r²SCAN predicts that Y<sub>4</sub>BSe<sub>2</sub>S [No. 119] has an interband contribution to ε<sub>2</sub> at 0.5 eV of 14, an interband contribution to ε<sub>2</sub> at 0.75 eV of 8.0, an interband contribution to ε<sub>2</sub> at 1 eV of 12, an interband contribution to ε<sub>2</sub> at 1.25 eV of 15, an interband contribution to ε<sub>2</sub> at 1.5 eV of 11 and an interband contribution to ε<sub>2</sub> at 2 eV of 7.1.
r²SCAN gives VCoNiIr [No. 47] a magnetization of 0.21 T and a spin polarisation at the Fermi level of -64 %.
r2SCAN+rVV10 predicts that AgMnP<sub>2</sub>Se<sub>6</sub> [No. 5] has an average Bader volume of Ag of 18.9 Å³, an average Bader volume of Mn of 11.9 Å³, an average Bader volume of P of 14.6 Å³ and an average Bader volume of Se of 29.2 Å³.
r²SCAN gives YTa2N4 [Cmcm] a wavelength at the reflectance minimum of 630 nm and a reflectance R(λ<sub>dip</sub>) of 27 %.
r²SCAN predicts that SrAgAu<sub>2</sub>Al [No. 119] has a Sr 4d PDOS at E<sub>F</sub> (states/eV/Sr atom) of 0.31, an Ag 4d PDOS at E<sub>F</sub> (states/eV/Ag atom) of 0.043, an Au 5d PDOS at E<sub>F</sub> (states/eV/Au atom) of 0.071 and an Al 3p PDOS at E<sub>F</sub> (states/eV/Al atom) of 0.58.
r²SCAN predicts that Zn8Al [I4/mmm] has an average Zn Bader charge of -0.09 e and an average Al Bader charge of 0.75 e.
r²SCAN gives SrAgScS<sub>3</sub> [No. 11] an average Ag Bader charge of 0.22 e, an average Sr Bader charge of 1.56 e, an average Sc Bader charge of 1.87 e and an average S Bader charge of -1.22 e.
r2SCAN+rVV10 predicts that C<sub>9</sub>H<sub>11</sub>O<sub>3</sub>N [No. 1] has a density of states effective mass for electrons of 3.9 m_0, an electron effective density of states (Nc) at 300 K of 1.9e+20 per cm³, an E<sub>CB2</sub> − E<sub>CB1</sub> of 0.19 eV, a hole effective mass of 13 m_0, a valence band DOS mass of 16 m_0 and an effective density of states for holes at T = 300 K of 1.6e+21 per cm³.